compound & space group & functional & remark & result & measured \\
\hline
In$_4$NiSr & #63 & r2SCAN & metallic, and in good metals electrons carry most of the heat & Wiedemann–Franz electronic thermal conductivity at 300 K 43 W/(m K); ratio of bulk modulus to shear modulus 1.79; P-wave velocity V$_P$ 3.71 km/s; transverse sound velocity 2.10 km/s; average elastic wave velocity v$_m$ 2.33 km/s; characteristic Debye temperature Θ 242 K; glass limit of κ$_{lat}$ 0.54 W/(m K) & - \\
BiBr$_6$KMg & #149 & HSE06 & - & calculated band-gap energy 4.29 eV & - \\
AgFeLaMgO$_6$ & #7 & r²SCAN+U & - & Ag 4d orbital occupancy per atom 9.1; centre of gravity of the occupied Ag 4d states with respect to the top of the valence band -4.23 eV; La 5d orbital occupancy per atom 1.2; centre of gravity of the occupied La 5d states with respect to the top of the valence band -2.98 eV; La 4f orbital occupancy per atom 0.2; centre of gravity of the occupied La 4f states with respect to the top of the valence band -1.92 eV & - \\
AlFePt$_2$ & #139 & r2SCAN & - & modulus of the Pt atomic spin moment with SO coupling 0.18 μ_B; modulus of the Fe atomic spin moment with SO coupling 3.17 μ_B; total spin magnetization with SOC 3.40 μB per formula unit & - \\
C11H24N2O4 & P1 & r²SCAN+rVV10 shifted to the HSE06 gap & - & zero-frequency electronic refractive index 1.58; high-frequency dielectric constant 2.48; real part of the complex refractive index at 589 nm 1.59; optical birefringence (λ → ∞) 0.091; Δn at 589 nm 0.097; reciprocal dispersive power 69 & - \\
Ag$_2$K$_2$PaSe$_4$ & #12 & r²SCAN+rVV10 shifted to the HSE06 gap & - & RI at 589 nm (close to the ab-plane normal) 2.38; refractive index at 589 nm in a direction 6° from the b axis 2.51; refractive index at 589 nm for light polarized at 8° to a 2.56 & - \\
BaAu2GeSe3S & P1 & r²SCAN+rVV10 & - & Ba 5p orbital occupancy per atom 6.0; centre of gravity of the occupied Ba 5p states with respect to the top of the valence band -13.57 eV; Au 5d orbital occupancy per atom 9.6; centre of gravity of the occupied Au 5d states with respect to the top of the valence band -3.67 eV; Ge 4s orbital occupancy per atom 1.3; centre of gravity of the occupied Ge 4s states with respect to the top of the valence band -10.47 eV & - \\
ordered Mg$_{0.5}$Hg$_{0.5}$S & #156 & r2SCAN & - & average Bader volume per Mg atom 6.5 Å3; average Bader volume per Hg atom 24.7 Å3; average Bader volume per S atom 33.1 Å3 & - \\
LaPdRh & #74 & r2SCAN & - & La 5d orbital occupancy per atom 2.2; E$_F$-referenced center of mass of the occupied La 5d partial DOS -2.80 eV; La 4f orbital occupancy per atom 0.2; E$_F$-referenced center of mass of the occupied La 4f partial DOS -2.10 eV; Rh 4d orbital occupancy per atom 8.3; E$_F$-referenced center of mass of the occupied Rh 4d partial DOS -2.27 eV & - \\
CdI2-type cobaltous bromide & - & r²SCAN+U+rVV10 & - & electron density-of-states effective mass 18 m_e; effective DOS N$_c$ (T = 300 K) 2e+21 cm^-3; spacing of the two lowest conduction bands in the spin channel of the CBM 0.40 eV; m$_h$* 2.5 m_e; density-of-states mass m$_d$* for holes 6.6 m_e; effective density of states for holes at T = 300 K 4.2e+20 cm^-3 & - \\
orthorhombic potassium metaaluminate & - & r²SCAN shifted to the HSE06 gap & - & zero-frequency electronic refractive index 1.59; high-frequency dielectric constant 2.53; real part of the complex refractive index at 589 nm 1.60; optical birefringence (λ → ∞) 0.000; Δn at 589 nm 0.000; reciprocal dispersive power 63 & refractive index = 1.603 (at 589 nm) \\
BiSbTe2S & R3m & GW (G0W0 from r²SCAN) & - & calculated min. direct gap 0.68 eV; quasiparticle renormalization factor Z at the VBM 0.76; QP weight at the CBM 0.78 & - \\